Calculations on a free-standing (001) slab of tetragonal (P42/nmc) Hf0.5Zr0.5O2 with 4 cation layers (indexing cell: 3.6 × 3.6 × 5.2 Å, cation order: alternating Hf/Zr planes, H2O coverage: 2 per 26 Å² cell on each face) with r2SCAN+rVV10 (remark: not checked against measurements; the bare film is only metastable; it may have no barrier to the lower form; sensitive to the arrangement of H; only metastable) yield a change in ionization potential relative to the bare film (from the bulk VBM, averaged over both surfaces) of -2.34 eV.